First-principles data

Crystal & System & Method & Remark & Thermochemical onset at 0 K [eV] \\
\hline
H⁻ + CHClBr⁺ ion-pair channel of gas-phase CH$_{2}$ClBr under electron impact & - & PBE0-D3(BJ)//ωB97X-D3(BJ) & not checked against measurements & 11.55 \\
gas-phase dissociative electron attachment e⁻ + InMe(vinyl) → In(vinyl)⁻ + CH3 & - & r²SCAN-D4//ωB97X-D3(BJ) & not checked against measurements & 0.64 \\
gas-phase dissociative ionization e⁻ + InCl(NMe2) → In(NMe2)⁺ + Cl + 2 e⁻ & - & CCSD(T)//ωB97X-D3(BJ) & not checked against measurements & 9.27 \\
the gas-phase dissociative electron attachment e⁻ + La(OH) → La⁻ + OH & - & CCSD(T)//ωB97X-D3(BJ) & not checked against measurements; an atom's spin-orbit lowering may be too small & 5.04 \\
gas-phase dissociative electron attachment e⁻ + Al(NMe2) → Al + NMe2⁻ & - & ωB97M-V//ωB97X-D3(BJ) & not checked against measurements & 3.34 \\
gas-phase negative ion formation via e⁻ + AlBr$_{2}$I → AlBr$_{2}$⁻ + I & - & r²SCAN-D4//ωB97X-D3(BJ) & not checked against measurements & 1.07 \\
the gas-phase dissociative electron attachment e⁻ + Mo(OAc)3 → Mo(OAc)2 + OAc⁻ & - & r²SCAN-D4//ωB97X-D3(BJ) & not checked against measurements & 1.10 \\
the gas-phase dissociative ionization e⁻ + WCl4 → WCl3 + Cl⁺ + 2 e⁻ & - & ωB97M-V//ωB97X-D3(BJ) & not checked against measurements & 16.79 \\
gas-phase dissociative ionization e⁻ + Si(tBu)F2 → Si(tBu)F⁺ + F + 2 e⁻ & - & ωB97M-V//ωB97X-D3(BJ) & not checked against measurements & 13.10 \\
gas-phase reaction e + PbO$_{2}$ → PbO + O⁺ + 2e & - & r²SCAN-D4//ωB97X-D3(BJ) & not checked against measurements & 15.58 \\
dissociative electron capture by gaseous TaCl$_{4}$(OH) to give TaCl$_{3}$(OH) + Cl⁻ & - & r²SCAN-D4//ωB97X-D3(BJ) & not checked against measurements & 0.40 \\
gas-phase reaction e + GeHF$_{2}$Cl → GeHF$_{2}$ + Cl⁺ + 2e & - & r²SCAN-D4//ωB97X-D3(BJ) & not checked against measurements & 17.08 \\
reaction NHCl$_{2}$(g) + e⁻ → NHCl⁺(g) + Cl(g) + 2e⁻ & - & r²SCAN-D4//ωB97X-D3(BJ) & not checked against measurements; a ground state's spin is unsure & 12.23 \\
gas-phase dissociative electron attachment e⁻ + Zr(NMe2)2(OH) → Zr(NMe2)2⁻ + OH & - & PBE0-D3(BJ)//ωB97X-D3(BJ) & not checked against measurements & 5.18 \\
gas-phase dissociative ionization e⁻ + InMe(hfac) → In(hfac) + CH3⁺ + 2 e⁻ & hfac: hexafluoroacetylacetonato & PBE0-D3(BJ)//ωB97X-D3(BJ) & not checked against measurements & 10.67 \\
gas-phase dissociative ionization e⁻ + MoMeF2 → MoF2⁺ + CH3 + 2 e⁻ & - & PBE0-D3(BJ)//ωB97X-D3(BJ) & not checked against measurements & 11.39 \\
gas-phase dissociative ionization e⁻ + ZrCl3(NMe2) → ZrCl2(NMe2)⁺ + Cl + 2 e⁻ & - & B2GP-PLYP-D3(BJ)//ωB97X-D3(BJ) & not checked against measurements & 11.80 \\
the gas-phase dissociative ionization e⁻ + RuClBr → RuBr⁺ + Cl + 2 e⁻ & - & ωB97M-V//ωB97X-D3(BJ) & not checked against measurements & 11.96 \\
gas-phase dissociative electron attachment e⁻ + SnMe(NH2)2 → SnMe(NH2)⁻ + NH2 & - & B2GP-PLYP-D3(BJ)//ωB97X-D3(BJ) & not checked against measurements & 1.24 \\
neutral THF loss from gaseous SnCl$_{2}$(thf) upon electron attachment to give SnCl$_{2}$⁻ & thf: tetrahydrofuran & ωB97M-V//ωB97X-D3(BJ) & not checked against measurements & -0.70 \\
gas-phase ion-pair formation e⁻ + tBuOH → tBu⁺ + OH⁻ + e⁻ & parent molecule: tert-butanol & PBE0-D3(BJ)//ωB97X-D3(BJ) & not checked against measurements & 8.99 \\
gas-phase dissociative electron attachment e⁻ + AlCl(NHMe) → Al(NHMe) + Cl⁻ & - & CCSD(T)//ωB97X-D3(BJ) & not checked against measurements & -0.22 \\
gas-phase negative ion formation via e⁻ + MoHF → MoF⁻ + H & - & r²SCAN-D4//ωB97X-D3(BJ) & not checked against measurements; a ground state's spin is unsure & 1.92 \\
gas-phase dissociative electron attachment e⁻ + Mo(iPrCp)2 → Mo(iPrCp)⁻ + iPrCp & - & PBE0-D3(BJ)//ωB97X-D3(BJ) & not checked against measurements & 4.45 \\
H⁻ + H$_{2}$NO⁺ ion-pair channel of gas-phase NH$_{2}$OH under electron impact & parent molecule: hydroxylamine & ωB97M-V//ωB97X-D3(BJ) & not checked against measurements & 11.57 \\
gas-phase dissociative ionization e⁻ + BMe2(NMe2) → BMe2 + NMe2⁺ + 2 e⁻ & - & PBE0-D3(BJ)//ωB97X-D3(BJ) & not checked against measurements; a ground state's spin is unsure; the ion is taken intact, though it has a lower isomer & 13.77 \\
gas-phase ion-pair formation e⁻ + TaCl5(thf) → TaCl5⁻ + THF⁺ + e⁻ & thf: tetrahydrofuran & PBE0-D3(BJ)//ωB97X-D3(BJ) & not checked against measurements & 7.61 \\
gas-phase dissociative electron attachment e⁻ + Ge(dmamp)2 → Ge(dmamp) + dmamp⁻ & dmamp: 1-dimethylamino-2-methyl-2-propoxo & B2GP-PLYP-D3(BJ)//ωB97X-D3(BJ) & not checked against measurements & 2.27 \\
gas-phase dissociative ionization e⁻ + IrCp(chd) → IrCp⁺ + chd + 2 e⁻ & chd: 1,3-cyclohexadiene & PBE0-D3(BJ)//ωB97X-D3(BJ) & not checked against measurements & 11.35 \\
gas-phase negative ion formation via e⁻ + GeCl$_{2}$(C$_{2}$H$_{4}$) → GeCl(C$_{2}$H$_{4}$)⁻ + Cl & - & PBE0-D3(BJ)//ωB97X-D3(BJ) & not checked against measurements & 1.68 \\
gas-phase dissociative electron attachment e⁻ + GaMe2(OtBu) → GaMe2⁻ + OtBu & - & ωB97M-V//ωB97X-D3(BJ) & not checked against measurements & 3.13 \\
gas-phase reaction e + TiFCl → TiF + Cl⁺ + 2e & - & r²SCAN-D4//ωB97X-D3(BJ) & not checked against measurements & 18.01 \\